Calculations on a neutral missing In atom (v_In) in Ti2In5 intermetallic (space group P4/mbm, #127) (In-rich growth conditions, 2c site at fractional coordinates (0, 0.5, 0.5)) with DFT-r2SCAN yield a formation energy without structural relaxation of 1.68 eV and a net magnetic moment change Δμ of 0.5 Bohr magnetons.